TiNb6In (Amm2, No. 38) by OFR2 -> mean density of states in a window of roughly ±0.2 eV centred on EF 0.962 states/eV per atom